compound; system; method; remark; width of a shear domain wall (Frenkel-Kontorova model) [nm]
parallel-oriented BN bilayer during a lateral shift of its top layer from Ab Bc to Ab Ca stacking; out-of-plane pressure of 4 GPa, stacking labeled bottom to top, anions in uppercase; rev-vdW-DF2; "the same calculation in r2SCAN+rVV10 missed its lab check; sensitive to the choice of valence shells"; 4.74
parallel H-MoTe₂ bilayer switching from AbA BcB to AbA CaC stacking by interlayer sliding; out-of-plane pressure of 8 GPa, stacking labeled bottom to top, anions in uppercase; DFT (LDA); the same calculation in r2SCAN+rVV10 missed its lab check; 1.54
α-In₂Se₃/α-In₂Se₃ bilayer (top layer fourfold side up, bottom layer fourfold side down) undergoing interlayer translation from AbBcA BaCcB to AbBcA CbAaC; out-of-plane pressure of 1 GPa, stacking labeled bottom to top, anions in uppercase; DFT (LDA); "the same calculation in r2SCAN+rVV10 missed its lab check; a layer's own planes slip at some shifts, so it may keep its form only by symmetry"; 2.50
antiparallel SnSe₂ bilayer undergoing an interlayer translation from the AbC AcB to the AbC BaC registry; out-of-plane pressure of 4 GPa, stacking labeled bottom to top, anions in uppercase; optB86b-vdW; "the same calculation in r2SCAN+rVV10 missed its lab check; sensitive to the choice of valence shells"; 1.83
parallel-aligned WSe₂ bilayer undergoing in-plane interlayer translation from AbA BcB to AbA CaC registry; biaxial strain of +1%, stacking sequence read from the bottom up, capital letters denote anions; r2SCAN+rVV10; this method missed its lab check; 4.26
a parallel bilayer of MoS2 sliding from AbA BcB to AbA CaC stacking; sites lettered from the bottom, anions in capitals; r2SCAN+rVV10; this method missed its lab check; 4.13
antiparallel HfS₂ bilayer undergoing an interlayer translation from the AbC AcB to the AbC BaC registry; biaxial strain of +2%, stacking sequence read from the bottom up, capital letters denote anions; rev-vdW-DF2; "the same calculation in r2SCAN+rVV10 missed its lab check; sensitive to the choice of valence shells"; 4.68
an antiparallel bilayer of ZrSe2 sliding from AbC AcB to AbC BaC stacking; under a vertical pressure of 2 GPa, sites lettered from the bottom, anions in capitals; r2SCAN+rVV10; this method missed its lab check; 3.29
antiparallel PtSe₂ bilayer undergoing an interlayer translation from the AbC AcB to the AbC BaC registry; stacking written from the bottom layer up, anion sites capitalized; DFT (LDA); the same calculation in r2SCAN+rVV10 missed its lab check; 2.47
antiparallel HfSe₂ bilayer undergoing an interlayer translation from the AbC AcB to the AbC BaC registry; out-of-plane pressure of 1 GPa, stacking labeled bottom to top, anions in uppercase; DFT (LDA); the same calculation in r2SCAN+rVV10 missed its lab check; 3.72
parallel-aligned WS₂ bilayer undergoing in-plane interlayer translation from AbA BcB to AbA CaC registry; biaxial strain of +2%, stacking sequence read from the bottom up, capital letters denote anions; rev-vdW-DF2; "the same calculation in r2SCAN+rVV10 missed its lab check; sensitive to the choice of valence shells"; 3.90
antiparallel PtS₂ bilayer undergoing an interlayer translation from the AbC AcB to the AbC BaC registry; biaxial strain of -4%, stacking sequence read from the bottom up, capital letters denote anions; DFT (LDA); the same calculation in r2SCAN+rVV10 missed its lab check; 2.72
parallel bilayer of WSi2N4 sliding from AbBcBbA BcCaCcB to AbBcBbA CaAbAaC stacking; stacking written from the bottom layer up, anion sites capitalized; rev-vdW-DF2; "the same calculation in r2SCAN+rVV10 missed its lab check; sensitive to the choice of valence shells"; 7.48
parallel-aligned MoSe₂ bilayer undergoing in-plane interlayer translation from AbA BcB to AbA CaC registry; out-of-plane pressure of 4 GPa, stacking labeled bottom to top, anions in uppercase; rev-vdW-DF2; "the same calculation in r2SCAN+rVV10 missed its lab check; sensitive to the choice of valence shells"; 2.35